Calculated properties

Q: What does r²SCAN with HSE06 band edges give for a missing O atom in LaGeBO5 stillwellite (P31) (3a site, fractional coordinates 0.01, 0.06, 0.11, growth limit where the defect forms most readily) (remark: further charges may be stable)?
A: The formation energy with the Fermi level at midgap is 1.48 eV.

Q: What does r²SCAN with HSE06 band edges give for H in an interstitial position in tetragonal GeS2 (I-42d) (defect formation energy minimized over growth conditions)?
A: The formation energy with the Fermi level at midgap is 1.39 eV.